Calculated properties

According to r2SCAN+rVV10, one He atom in x = 1.75 composition of a-SiOₓ modeled by Si40O70 (at one cell's bottleneck, in a ring of 8 Si and 8 O atoms, centred 2.39 Å from the nearest atom of the undisturbed glass, closest contact He to O 2.48 Å) (remark: the glass is a bond-switching model) has a diffusion jump length λ of 5.9 Å, a max. net displacement of a matrix atom in the diffusion jump of 0.0 Å, an E_TS − E(shallower site) for that single hop at coarser settings of 0.11 eV and an activation energy for that single hop out of the deeper well (coarser computational settings) of 0.11 eV.

According to r2SCAN+rVV10, one N2 molecule in glassy Na2Si2O5 (at one cell's bottleneck, in a ring of 2 Na, 4 Si and 6 O atoms, centred 2.23 Å from the nearest atom of the undisturbed glass, closest contact N to Na 2.44 Å) (remark: a learned potential made the glass) has a diffusion jump length λ of 4.7 Å, a max. net displacement of a matrix atom in the diffusion jump of 1.2 Å, an E_TS − E(shallower site) for that single hop at coarser settings of 0.35 eV and an activation energy for that single hop out of the deeper well (coarser computational settings) of 0.70 eV.

At the r2SCAN+rVV10 level, one Ne atom in amorphous Ga2O3 (at one cell's bottleneck, in a ring of 4 Ga and 4 O atoms, centred 2.03 Å from the nearest atom of the undisturbed glass, closest contact Ne to O 2.20 Å) (remark: a learned potential made the glass) shows a diffusion jump length λ of 5.0 Å, a max. net displacement of a matrix atom in the diffusion jump of 0.5 Å, an E_TS − E(shallower site) for that single hop at coarser settings of 1.23 eV and an activation energy for that single hop out of the deeper well (coarser computational settings) of 1.31 eV.

According to r2SCAN+rVV10, one Ar atom in amorphous As2Se3 (at one cell's bottleneck, centred 2.15 Å from the nearest atom of the undisturbed glass, closest contact Ar to Se 3.10 Å) (remark: a learned potential made the glass; one of the path's saddles is unconfirmed, so the barrier may be too low; a lower path may be missing; the top is approximate, as no saddle converged) has a diffusion jump length λ of 5.0 Å, a max. net displacement of a matrix atom in the diffusion jump of 1.4 Å, an E_TS − E(shallower site) for that single hop at coarser settings of 0.15 eV and an activation energy for that single hop out of the deeper well (coarser computational settings) of 0.86 eV.

At the r2SCAN+rVV10 level, one Ne atom in amorphous ZrSiO4 (at one cell's bottleneck, in a ring of 2 Zr, 4 Si and 6 O atoms, centred 1.61 Å from the nearest atom of the undisturbed glass, closest contact Ne to O 2.32 Å) (remark: a learned potential made the glass) shows a diffusion jump length λ of 6.0 Å, a max. net displacement of a matrix atom in the diffusion jump of 0.2 Å, an E_TS − E(shallower site) for that single hop at coarser settings of 0.74 eV and an activation energy for that single hop out of the deeper well (coarser computational settings) of 1.20 eV.

According to r2SCAN+rVV10, one H2O molecule in glassy Si2N2O (at one cell's bottleneck, in a ring of 6 Si, 4 N and 2 O atoms, centred 1.89 Å from the nearest atom of the undisturbed glass, closest contact H to O 1.29 Å) (remark: a learned potential made the glass; for the intact gas, which may also react with the glass) has a diffusion jump length λ of 3.7 Å, a max. net displacement of a matrix atom in the diffusion jump of 0.2 Å, an E_TS − E(shallower site) for that single hop at coarser settings of 2.85 eV and an activation energy for that single hop out of the deeper well (coarser computational settings) of 3.53 eV.

According to r2SCAN+rVV10, one H2O molecule in glassy CaMgSi2O6 (at one cell's bottleneck, in a ring of 4 Ca, 1 Si and 5 O atoms, centred 1.83 Å from the nearest atom of the undisturbed glass, closest contact H to O 1.47 Å) (remark: a learned potential made the glass; bonds of the glass change; for the intact gas, which may also react with the glass) has a diffusion jump length λ of 3.9 Å, a max. net displacement of a matrix atom in the diffusion jump of 1.7 Å, an E_TS − E(shallower site) for that single hop at coarser settings of 0.46 eV and an activation energy for that single hop out of the deeper well (coarser computational settings) of 0.99 eV.